Calculated properties

La-Y-Ru-Sn compound LaYRu₆Sn₄ (#191) by DFT-PBEsol → average DOS within approximately ±0.4 eV of the Fermi level 1.090 states/eV per atom, spin polarization near E_F -7.18 %, largest single-site spin moment (m_max) 0.220 μ_B
niobium ruthenium iridium oxide (NbRu₂IrO₈) (#44), at p = 10 GPa by optB88-vdW → average DOS within approximately ±0.4 eV of the Fermi level 0.457 states/eV per atom
iron cobalt oxide (FeCoO₂) (#123), biaxially strained by +0.75% in the (001) plane by DFT-PBEsol (remark: not the ground state) → unit-cell edge length a 3.012 angstrom, length of lattice vector c 4.156 angstrom, ρ_calc 6.463 g/cc, mean nearest-neighbor separation 2.078 angstrom, minimum first-shell distance around Fe 2.078 angstrom, longest Fe–X distance (X = first-shell neighbor) 2.130 angstrom
ordered Ge₀.₂₅Si₀.₇₅ (#63) by PET-OMat-S (machine-learned potential) → mean atomic volume 21.1 Å³ per atom
ordered AlP₀.₅Sb₀.₅ (#160), biaxially strained by +0.5% in the (0001) plane by DFT-PBE → energy relative to the unstrained structure 0.456 meV atom⁻¹, ⟨σ_∥⟩ (tension positive) 0.658 GPa
Cd3SeTe2 (P3m1), P3m1 order with 17% unlike pairs by DFT (LDA) → formation enthalpy -0.29 eV/atom
WGeSi (#63), +1.6% strain along the [100] axis, no transverse cell relaxation by SCAN (remark: doubtful) → average DOS within approximately ±0.2 eV of the Fermi level 0.091 states/eV per atom
Ge₄Si₅C₃ (#156), at p = 6 GPa by SCAN → theoretical energy gap 0.00 eV
In₂Al₂PBi₃ (#25) by PBE0 → theoretical energy gap 0.00 eV
Ta3Cu (Pm-3m) by EAM (force field) → lowest zone-centre optic mode frequency (negative when imaginary) 114.5 cm⁻¹
indium aluminum gallium sulfide (In₂AlGaS₆) (#1) by DFT-PBEsol → unit-cell edge length a 6.669 angstrom, lattice parameter b 6.681 angstrom, length of lattice vector c 7.191 angstrom, ρ_calc 3.625 g/cc, mean nearest-neighbor separation 2.278 angstrom
ordered W₀.₅Mo₀.₅S₂ (#10) by PBE+D3(BJ) → unit-cell edge length a 5.451 angstrom, lattice parameter b 3.146 angstrom, length of lattice vector c 6.231 angstrom, ρ_calc 6.631 g/cc, mean nearest-neighbor separation 2.418 angstrom, conventional unit cell angle β 107.0 deg
Ge₂As₂Te₅ (#164), uniaxial [112̄0] strain of +3% by rev-vdW-DF2 → mean atomic volume 27.9 Å³ per atom
iron aluminum oxide (FeAlO₃) (#155) by PET-OMat-S (machine-learned potential) → lowest zone-centre optic mode frequency (negative when imaginary) 194.1 cm⁻¹
chromium rhenium oxide (CrReO₆) (#99) by PET-OMat-S (machine-learned potential) (remark: doubtful: it relaxed to a cell whose proportions differ from the given one's by over 8%) → mean atomic volume 14.9 Å³ per atom
BaMgHfTiO6 (F-43m) by DFT-PBEsol → unit-cell edge length a 8.014 angstrom, ρ_calc 6.246 g/cc, mean nearest-neighbor separation 2.137 angstrom